- K2SnSeTe [P-1], As substituting for Se, 1 in 6: HSE06 (remark: doubtful: a hybrid seldom loses a moment, so this one has probably kept a false state from its start) computed widest DOS gap near the Fermi level E_F 1.092 eV, computed highest occupied to lowest unoccupied eigenvalue gap 0.000 eV, net μ_spin per cell 0.000 μ_B, largest local spin magnetic moment μ_spin 0.000 μ_B
- Ag2BC11F10 [Cm], near configuration: HSE06+D3(BJ) (remark: doubtful: it includes the strain energy of another functional's geometry) E(pair) − E(isolated defects) -2.155 eV